gaseous Al(iBu)2, name: diisobutylaluminium
functional: r²SCAN-D4//ωB97X-D3(BJ)
adiabatic ionization energy: 5.64 eV

gas-phase dissociation HfCpCl2⁺ → HfCpCl + Cl⁺
functional: ωB97M-V//ωB97X-D3(BJ)
remark: not checked against measurements; a ground state's spin is unsure; spin-contaminated
dissociation energy D_0: 11.44 eV

an isolated pair of neutral Sc and Br atoms, lowest electronic state found, head-on collision, by centre-of-mass energy
functional: scalar-relativistic ωB97M-V
remark: not checked against measurements
distance of closest approach r_0 at E = 1 eV: 1.802 Å
distance of closest approach r_0 at E = 3 eV: 1.730 Å
distance of closest approach r_0 at E = 10 eV: 1.572 Å
distance of closest approach r_0 at E = 30 eV: 1.349 Å
distance of closest approach r_0 at E = 100 eV: 1.053 Å
distance of closest approach r_0 at E = 300 eV: 0.794 Å

unsupported (101) slab of rutile TiO₂ (space group P42/mnm) containing 6 cation layers, 2 by 1 cell, top and bottom faces each with 2 × (peroxidic O added) per 50 Å² cell
functional: r²SCAN+rVV10
remark: not checked against measurements; these methods wrongly put other TiO2 phases below rutile
energy with respect to bulk rutile (P42/mnm) and gas-phase O₂ at 0 K: 414.2 meV per cation

anatase TiO2 with 1 Pb for Ti and 2 F for O in 8 formula units, lowest arrangement found, stress-free, space group P-42m
functional: r²SCAN+rVV10
remark: not checked against measurements
average distance from Ti to its bonded neighbors: 1.922 Å
shortest bond distance involving titanium: 1.822 Å
Ti effective coordination number: 5.7
greatest distance of any Ti atom from its ideal site: 0.29 Å
average distance from Pb to its bonded neighbors: 2.505 Å
shortest bond distance involving lead: 2.498 Å

CoCp(CO)2 adsorbed on chlorinated monoclinic HfO2(-111), with 2.3 terminal Cl and 6.9 bridging Cl per nm², molecular adsorption, coverage 0.76 nm⁻²
functional: r²SCAN+rVV10
adsorbate charge state from Bader charge analysis (net charge, electron gain negative): 0.00 e
vacuum level shift ΔE_vac due to adsorption: -0.40 eV

gas-phase dissociative electron attachment e⁻ + SiCpF2 → SiF2 + Cp⁻
functional: CCSD(T)//ωB97X-D3(BJ)
remark: not checked against measurements
thermodynamic threshold (T = 0 K): -0.79 eV

TiSi2 [Fddd], B on Si's site, with a the shortest axis and c the longest
functional: RPBE + defect scattering theory
remark: not checked against measurements; another form has nearly the same energy
direction-averaged residual resistivity per atomic percent in the dilute limit: 1.37 μΩ cm per at.%